Formula & Symmetry & Case & Functional & Result & observed \\
\hline
RhAu$_2$Zn$_3$ & P4/mmm, tetragonal & - & r2SCAN & lattice parameter a 3.030 Å; lattice constant c 9.719 Å & - \\
SrMg$_2$Ti$_2$O$_7$ & Imm2, orthorhombic & - & r2SCAN & lattice parameter a 3.958 Å; unit cell dimension b 16.51 Å; lattice constant c 4.073 Å & - \\
In$_5$GaN$_4$As$_2$ & Cm, monoclinic & - & r2SCAN & lattice parameter a 19.54 Å; unit cell dimension b 3.709 Å; lattice constant c 6.124 Å & - \\
BaLaPd$_2$As$_2$ & P$\bar{3}$m1, trigonal & - & r2SCAN & lattice parameter a 4.380 Å; lattice constant c 8.787 Å & - \\
Cu$_2$HgBr$_3$I & P1, triclinic & chlorine replacing iodine (ClI), 1 in every 5 substituted & r2SCAN & lattice parameter a 5.947 Å; unit cell dimension b 5.937 Å; lattice constant c 7.007 Å; average bond length at the dopant site (3 nearest neighbors) 2.405 Å; ΔV$_{atom}$/V$_{atom}$ -1.727 % & - \\
In$_2$Al$_2$As$_3$Sb & P3m1, trigonal & germanium replacing antimony (GeSb), 1 in every 4 substituted & r2SCAN & lattice parameter a 4.211 Å; lattice constant c 13.97 Å; average bond length at the dopant site (4 nearest neighbors) 2.513 Å; ΔV$_{atom}$/V$_{atom}$ -1.515 % & - \\
β-trigermanium tetranitride & - & - & r2SCAN & lattice parameter a 8.044 Å; lattice constant c 3.080 Å & a = 8.038, c = 3.074 Å (β) \\
GeSi$_4$ & I4$_1$/amd, tetragonal & - & r2SCAN & lattice parameter a 3.875 Å; lattice constant c 27.40 Å & - \\